GaVO4 (gallium vanadium oxide) (space group F-43m, cubic); rMGGAC (remark: doubtful: the run may have ended in a false, metastable or unconverged electronic or spin state); mean electron effective mass: 8.66 m_e
Mg2GeZnO4 (space group Pmm2); HSE06; mean electron effective mass: 0.40 m_e
BaSr2W2O9 (barium strontium tungsten oxide) (space group R3m, rhombohedral); PBEsol; mean electron effective mass: 0.80 m_e
ordered K0.5Rb0.5NaS (space group P4mm, tetragonal); SOGGA11; mean electron effective mass: 0.36 m_e
In4Al3P6Bi (space group Cm, monoclinic); r2SCAN; mean electron effective mass: 0.11 m_e
Lu4S4TeSe (space group C2/m); HISS+SOC; mean electron effective mass: 0.36 m_e
ordered Sn0.5Ge0.5S0.5Te0.5 (space group R3m, rhombohedral); vdW-DF-C09 (remark: doubtful: the gap is so narrow that the bands may be inverted); mean electron effective mass: 0.11 m_e
Pb3ZnSe4 (lead zinc selenide) (space group P4/mmm, tetragonal); r2SCAN (remark: doubtful: the gap is so narrow that the bands may be inverted); mean electron effective mass: 0.36 m_e
Sc2InYN4 (scandium indium yttrium nitride) (space group R-3m, rhombohedral); PBEsol; mean electron effective mass: 0.38 m_e
PbZnSeTe (space group R3m, rhombohedral); BEEF-vdW; mean electron effective mass: 0.57 m_e
Pb2Sn2ZnTe5 (lead tin zinc telluride) (space group P3m1, trigonal); HSE06; mean electron effective mass: 0.19 m_e
ordered Mg0.5Cd0.5SnP2 (space group I-4, tetragonal); BEEF-vdW; mean electron effective mass: 0.09 m_e
KGeP (space group P3m1, trigonal); PBEsol; mean electron effective mass: 0.26 m_e
SrSnSe2 (strontium tin selenide) (space group R-3m, rhombohedral); WC; mean electron effective mass: 0.20 m_e
ZrGe2C3 (space group Imm2); EV93; mean electron effective mass: 0.37 m_e
MgScIrGe (magnesium scandium iridium germanide) (space group F-43m, cubic); LDA; mean electron effective mass: 0.24 m_e
ordered Ba1.5Sr0.5HfS4 (space group C2, monoclinic); HISS (remark: doubtful); mean electron effective mass: 2.41 m_e
RbAlS2 (rubidium aluminum sulfide) (space group C2/c, monoclinic); PBEsol; mean electron effective mass: 0.32 m_e
Rb2TiF4Cl2 (space group C2/m); PBEsol (remark: doubtful); mean electron effective mass: 9.30 m_e
CsTlTe (space group P3m1); LDA; mean electron effective mass: 0.77 m_e
Na2CuPS4 (space group I-42m, tetragonal); r2SCAN; mean electron effective mass: 0.58 m_e
ordered Na0.5Li0.5SnF3 (space group R3, rhombohedral); LDA; mean electron effective mass: 0.65 m_e
Cu3Sc3SiSe8 (space group P-4, tetragonal); optPBE-vdW; mean electron effective mass: 0.53 m_e
La2O2Te (space group P-3m1, trigonal); HSE06 (remark: doubtful); mean electron effective mass: 0.60 m_e